BaBiO₂Br (P4/nmm) | r2SCAN+rVV10 | magnetic moment per atom 0.00 Bohr magnetons per atom
CdSb₂O₆ (P3̄1c) | r2SCAN+rVV10 | average volume per atom 11.7 Å3/atom
Na-doped SnS (10^19.45 cm⁻³) grown at 420 °C with an anion share of 1 | HSE (33% exact exchange) defect energies in mass action (remark: in holes, at the solubility limit) | common logarithm of the doping limit per cubic centimetre 19.52
alpha-caustic soda | DFT-r2SCAN | magnetic moment per atom 0.00 Bohr magnetons per atom
Tc2H (P-3m1), (01-11) surface | r2SCAN+rVV10 | workfunction 4.79 eV
AlVO4 (Cmcm) | G0W0 with the Bethe-Salpeter equation (from r2SCAN) | calculated optical band gap (G0W0-BSE) 4.18 eV | lowest zero-momentum exciton energy EX (G0W0/BSE) 4.18 eV | calculated exciton binding energy included in the optical gap 1.35 eV
Li₂ZnS₂ (R3m) | DFT-r2SCAN | average volume per atom 17.5 Å3/atom
NaBO₂ (sodium metaborate) (I4̄2d) | DFT-r2SCAN | calculated minimum direct energy gap 7.27 eV
TaRhSb (Pnma) | DFT-PBEsol | ΔHf -0.23 eV atom⁻¹
AlAsO₄ with the LAU topology at 380 K and 3 bar, 5% Cl₂/N₂ feed gas | VASP (PBE-TS) | selectivity coefficient 238
PdPtBe₂ (Fm3̄m) | DFT-PBE | average volume per atom 11.4 Å3/atom
Li₂ThN₂ (P3̄m1), (011̄3)-oriented surface | DFT-r2SCAN | surface energy per unit area 0.98 J/m²
Ga₃InSb₄ (strain: −1.7%) | DFT-PBEsol | mixing enthalpy ΔH_mix relative to the binaries 13.3 meV atom⁻¹
Pd₃Sb₂Se₂ (P3̄m1) | DFT-r2SCAN | calculated energy band gap 0.00 eV
B1 calcium monoselenide | DFT-r2SCAN | shear modulus 36 GPa | Young's modulus (Y) 88 GPa
β-YPS | G0W0 from r2SCAN | smallest direct quasiparticle gap from G0W0 on top of r2SCAN 7.64 eV | energy difference between the lowest direct and fundamental quasiparticle gaps (G₀W₀, r²SCAN starting point) 0.00 eV
NaSnF3 (Pnma) | DFT-r2SCAN | magnetic moment per atom 0.00 Bohr magnetons per atom
ThNCl (thorium nitride chloride) (P4/nmm) | DFT-HSE06 | magnetic moment per atom 0.00 Bohr magnetons per atom
Br|Si3|H at +1% strain with 18×10¹² holes per cm² | Our DFT code (LDA, rigid bands) | Stark-effect gap shift ΔEg 33 meV | gate bias (VG) -2.25 V | capacitance-equivalent thickness (CET) 1.47 nm
TlCu₅Se₃ (P4/mmm) | DFT-r2SCAN | mass density 7.83 g/cm³ | formation energy ΔEcp relative to the most competing phases 81 meV atom⁻¹ | E_coh 3.39 eV atom⁻¹ | density of states at the Fermi level 0.13 per eV per atom
Tl-doped SnO (10^17.5 cm⁻³) grown at 400 °C with an anion share of 1 | HSE (33% exact exchange) with charged-cell correction | acceptor ionisation energy 0.0606 eV
Si: the Si(001) surface with 1 Sb, 1 Si and 3 H added, structure bc8753 | DFT-r2SCAN | energy relative to the initial configuration -0.45 eV
α-potassium acid fluoride (I4/mcm), (001)-oriented surface | r2SCAN+rVV10 | surface energy per unit area 0.44 J/m²
HgS₂O₇ (P2₁/c) | HSE06+D3 | average volume per atom 13.5 Å3/atom